With ωB97M-V//r2SCAN+rVV10, we obtain for the reaction GeCl2(g) + H* → GeHCl2* (insertion in a surface bond) at a surface Ge atom on hydrogen-covered germanium (110) surface (1.36 nm² cell) (remark: not checked against measurements) an activation energy with respect to the adsorbed reactant of 1.31 eV, a transition-state energy relative to the separated reactants of 0.83 eV and an energy barrier of the reverse step of 1.83 eV.
Calculations on the etch step Cl2(g) → Cl (held as an anion, near the surface but with no covalent bond to it) + Cl (on a further Si and a further Si), with the surface's Si-Si parted (the first reaction of Cl2 near the Si-Si back bond of (*Si)SiCl3; once the site has reacted with 2 Cl2; Ge in place of one of the site's Si neighbours) on Si(100)-(2×1):Cl with one Cl on each dimer atom (1.18 nm² cell) with HSE06-D3(BJ)//r2SCAN+rVV10 (remark: r2SCAN+rVV10 missed its lab check on barriers; a higher saddle may lie on the way; another bond may react more easily; includes the strain of a crowded layer) yield a reaction barrier with respect to the adsorbed reactant of 1.17 eV, a transition-state energy relative to the separated reactants of 0.95 eV, an E_b,rev of 0.21 eV and a largest cumulative energy rise between any state and a later one on the reaction pathway of 1.17 eV.
With r2SCAN on r2SCAN+rVV10 geometries, we obtain for the reaction Mg-O + H2O → Mg-OH + H-O of one molecule with one Mg-O bond in MgAl2O4 in non-crystalline form (at one 2.05 Å bond picked as typical, with the attacked Mg bonded to 5 O, and the leaving O to 3 Al and 1 Mg at angles of 96°, 111° and 114° to the bond) (remark: barely checked against measurements; a learned potential made the glass; other bonds change too; probably about 0.2 eV too low, to judge by coupled cluster on molecules; the search is unsure in glasses with a metal; includes the molecule's move from another atom, where it may react more easily; next to no barrier is left with zero-point energy; the attacked bond doesn't fully break) an E_a (from the molecule's lowest state next to the bond) of 0.02 eV.
With RPBE//r2SCAN+rVV10, we obtain for the reaction Hthd → C11H19O2* + H* (by C-H scission; Hthd = 2,2,6,6-tetramethyl-3,5-heptanedione (enol)) on Mo(110) (clean surface) (1.54 nm² cell) (remark: r2SCAN+rVV10 missed its lab check on barriers) an energy barrier with respect to the adsorbed state of 0.81 eV and a transition-state energy relative to the separated reactants of 0.89 eV.
Calculations on the reaction O-H* + O-Hf(C5H5)(NMe2)2* → (O)2Hf(C5H5)(NMe2)* + HNMe2 (later ligand exchange; following O-H* + HfCp(NMe2)3 → O-Hf(C5H5)(NMe2)2* + HNMe2; the grafted Hf is bonded to one O and one OH of the surface) on hydroxylated hexagonal La2O3(0001) (10.0 OH nm⁻²) (1.20 nm² cell) with ωB97M-V//r2SCAN+rVV10 (remark: r2SCAN+rVV10 missed its lab check on barriers) yield an E_a of 0.35 eV, an E_a,rev (from adsorbed products) of 0.46 eV and an overall energy barrier including desorption (largest rise from any state to a later one) of 0.73 eV.
Calculations on the etch step (*Ge)2(*GeH)Si(OH) + HF(g) + HF(g) → (*Ge)2(*GeH)SiF + HF(g) + H2O(g) (HF replacing OH, with a second HF as the proton's relay) on Si0.5Ge0.5(100) with coadsorbed OH (on every dimer Si) and H (on every dimer Ge) in an alternating-side pattern along the row (at the Si that starts bonded to O at 1.66, Ge at 2.39, Ge at 2.39 and Ge at 2.46 Å, whose 1.66 Å bond breaks, 1.22 nm² cell) with HSE06-D3(BJ)//r2SCAN+rVV10 with a ωB97M-V cluster correction (remark: r2SCAN+rVV10 missed its lab check on barriers; one random arrangement of the alloy) yield a reaction barrier measured from the adsorbed initial state of 0.88 eV, a transition-state energy relative to the separated reactants of -0.19 eV, an E_a,rev (from adsorbed products) of 1.03 eV and an overall energy barrier (largest increase from any state to a subsequent one, including desorption) of 0.88 eV.
With HSE06-D3(BJ)//r2SCAN+rVV10 with a ωB97M-V cluster correction, we obtain for the etch step (*N)2(*NH)SiH + HF(g) + H2O(g) → (*N)2(*NH)SiF + H2(g) + H2O(g) (HF replacing H, with H2O as the proton's relay) on β-Si3N4(0001) with NH2 and NH coverages of 6.0 and 6.0 nm⁻² (1.50 nm² cell) (remark: r2SCAN+rVV10 missed its lab check on barriers; a higher saddle may lie on the way) a reaction barrier measured from the adsorbed initial state of 2.18 eV, a transition-state energy relative to the separated reactants of 0.97 eV and an E_a,rev (from adsorbed products) of 2.98 eV.
Calculations on the etch step (*O)3SiF + HF(g) + H2O(g) → (*O)2SiF2 + *OH + H2O(g) (HF breaking the Si-O back bond, with H2O as the proton's relay) on amorphous SiO2 with 4.1 OH per nm² (at a site where one Si atom starts bonded to F at 1.58, O at 1.60, O at 1.61, O at 1.63 Å, 1.45 nm² cell) with HSE06-D3(BJ)//r2SCAN+rVV10 (remark: r2SCAN+rVV10 missed its lab check on barriers; one patch of a glass that a learned potential made; one site of one small amorphous model; the reference surface relaxed to a lower form; the surface is metastable, as it has a lower form) yield a reaction barrier with respect to the adsorbed reactant of 0.91 eV, a transition-state energy relative to the separated reactants of -0.21 eV and a reverse activation barrier relative to the adsorbed products of 1.75 eV.